Computed values

ZnMg3SeS3 in Pmm2 was studied in GGA-PBEsol, where its static permittivity equals 7.5.
Within HSE06, monoclinic GaIn3P2Sb2 in C2 (+3% biaxial strain in the (100) plane, other dimensions held) is found to have a computed band gap of 0.37 eV.
Within r²SCAN+SOC, hexagonal AlCu in P6/mmm (on the lattice of NiAl) is found to have a density of states within about 0.2 eV of the Fermi level of 0.254 states/eV per atom.
Within PET-OMAD-S (machine-learned potential), monoclinic WTiNbSi6 in P2 is found to have a bulk modulus of 170 GPa.
Within HSE03, cubic SnIn in Pm-3m is found to have a volume of 26.9 Å³ per atom.
Within GGA-PBEsol, rhombohedral MgK2C2O6 in R-3m (remark: without LO-TO splitting) is found to have a top optical phonon of 1433 cm⁻¹.
Within PET-OMat-S (machine-learned potential), rhombohedral Ga2In3P5 in R3m is found to have a volume of 24.2 Å³ per atom.
Within optB86b-vdW, Cu3Au-type Pt3Ti (+1% uniaxial strain along [111]) is found to have a computed band gap of 0.00 eV.
cubic InPdZr6 in Pm-3 was studied in LDA, where its volume equals 19.9 Å³ per atom.
Experiment gives unstrained Pt (Fm-3m) a plasma energy of 6.6 eV (300 K, infrared Drude fit). Experiment gives unstrained Pt (fcc, Fm-3m) a plasma energy of 5.15 eV (optical). Pt in Fm-3m (+0.75% biaxial strain in the (111) plane) was studied in r²SCAN, where its density of states within about 0.2 eV of the Fermi level equals 1.744 states/eV per atom, its mean Fermi velocity equals 4.295 10⁵ m/s, its Drude plasma energy (mean over directions) equals 8.860 eV, its Drude plasma energy (in the basal plane) equals 8.751 eV, its Drude plasma energy (along c) equals 9.075 eV and its resistivity times mean free path, ρλ (mean over directions) equals 3.649 10⁻¹⁶ Ω m².
tetragonal Mg4Rb2KCsP4 in I4mm was studied in AM05, where its volume equals 27.0 Å³ per atom.
Within SevenNet-0 (machine-learned potential), Y2Ni2Te in P-6m2 (+2% biaxial strain in the (0001) plane) is found to have an energy relative to the unstrained cell of 6.494 meV/atom and a mean in-plane stress, positive in tension of 2.273 GPa.
orthorhombic AlScN2 in Pmmm was studied in GGA-PBEsol (remark: without LO-TO splitting), where its top optical phonon equals 746 cm⁻¹.
Within GGA-PBEsol, monoclinic Au6Sb3Te2Se in Cm is found to have a density of 11.51 g/cm³, a mean distance to the nearest neighbour of 2.709 Å, a lattice constant a of 7.074 Å, a lattice constant b of 12.22 Å, a lattice constant c of 6.708 Å and a β of the conventional cell of 110.5 °.
Within GGA-PBEsol, tetragonal PbSiS4 in I-4 (remark: doubtful) is found to have a mean electronic relative permittivity of 8.368, a lattice thermal conductivity along the c axis at 300 K of 2.785 W/(m K) and a long-wavelength refractive index (mean over directions) of 2.893.
Within HSE06, trigonal Pd2ZrLuSb2 in P-3m1 (on the lattice of LaZrPd2Sb2) is found to have a density of states within about 0.2 eV of the Fermi level of 0.390 states/eV per atom.
KRhS2 in R-3m was studied in PET-OMat-S (machine-learned potential) (remark: without LO-TO splitting), where its top optical phonon equals 309 cm⁻¹.
Within HSE06, trigonal Sn4Ge7Si in P3m1 is found to have a density of states within about 0.4 eV of the Fermi level of 0.101 states/eV per atom.
Within BEEF-vdW, monoclinic HgCd2MgSSe3 in Pm is found to have a volume of 29.0 Å³ per atom.
Pt2Ge in I4/mmm was studied in HSE06, where its computed band gap equals 0.00 eV.
tetragonal AlIr2HfCa in I-4m2 was studied in SOGGA11 (remark: without LO-TO splitting), where its top optical phonon equals 299 cm⁻¹.
NaLaSe2 in P-3m1 was studied in GGA-PBEsol, where its long-wavelength refractive index (mean over directions) equals 2.442 and its birefringence (extraordinary less ordinary index) equals -0.364.
In2AlP2As in I-4m2 (+1.6% biaxial strain in the (001) plane, other dimensions held) was studied in r²SCAN (remark: without LO-TO splitting), where its top optical phonon equals 385 cm⁻¹.
anti-CdI2-type Ti2O in P-3m1 was studied in LDA, where its lowest optical phonon at the zone centre (negative if imaginary) equals 164.6 cm⁻¹.